According to HSE06, intermetallic Ti₃NbRu (space group R3m) has a DOS near EF (about ±0.4 eV) of 0.713 states/eV per atom, a Hill shear modulus of 81.40 GPa, a Hill Young's modulus EH of 209.8 GPa, a highest zone-center phonon frequency of the computed cell of 272.4 cm⁻¹, a formation energy referenced to the R3̄m phases of Ti₄Ru and Nb₄Ru of 18.05 meV per atom and a Poisson's ratio (Voigt–Reuss–Hill average) of 0.289. At the r2SCAN+rVV10 level, C2 Ge6 Pb1 Si7 (space group Imm2) (+0.8% uniaxial strain along [001]) shows a DOS near EF (about ±0.4 eV) of 0.193 states/eV per atom. At the r2SCAN+rVV10 level, Zr₂HfNbSe₈ (zirconium hafnium niobium selenide) (space group C2/m) (+2% biaxial strain in the (100) plane, other dimensions held) shows a DOS near EF (about ±0.4 eV) of 0.361 states/eV per atom, a ΔE vs. the undeformed cell of 6.400 meV per atom and a mean in-plane stress σ∥ (positive = tensile) of 1.975 GPa. At the HSE06 level, intermetallic VPd₂Cu (space group I4/mmm) shows a DOS near EF (about ±0.4 eV) of 0.252 states/eV per atom and a highest spin moment of any atom of 2.123 μ_B. At the HSE06 level, NaLi₂S₉ (sodium lithium sulfide) (space group Imm2) shows a DOS near EF (about ±0.4 eV) of 0.134 states/eV per atom. According to WC, intermetallic Hf₂VPd₂ (space group I4/mmm) has a DOS near EF (about ±0.4 eV) of 0.748 states/eV per atom, a spin polarization near EF of -6.41 % and a highest spin moment of any atom of 1.832 μ_B. At the LDA level, Y₄Ti₄Ga₃Ge (yttrium titanium gallium germanide) (space group I4mm) (on the lattice of Y4Ti4Si3Ge) shows a DOS near EF (about ±0.4 eV) of 1.270 states/eV per atom. According to LDA, intermetallic Hf₆CuAg₅ (space group Cmm2) has a DOS near EF (about ±0.4 eV) of 0.517 states/eV per atom. According to optB86b-vdW, NbMoRuNi (space group P-1) has a DOS near EF (about ±0.4 eV) of 0.817 states/eV per atom. According to optB88-vdW, HfMoZrCN2 (space group Cmcm) (at 16 GPa) has a DOS near EF (about ±0.4 eV) of 0.515 states/eV per atom. According to SCAN, intermetallic NiSn₂ (space group Fm3̄m) (remark: doubtful: the k-mesh, or the interpolation on it, may be too coarse) has a DOS near EF (about ±0.4 eV) of 0.417 states/eV per atom. According to r2SCAN+SOC, Ta2V2WRu (space group P4mm) has a DOS near EF (about ±0.4 eV) of 0.642 states/eV per atom and a formation energy referenced to the P4/mmm phases of Ta₄WRu and V₄WRu of 26.30 meV per atom.